According to PET-MAD-S 1.6 (machine-learned potential), a Mo1 Si1 V2(110) slab (Ama2, orthorhombic) (7.7 Å slab) has a surface energy of 2.85 J/m2.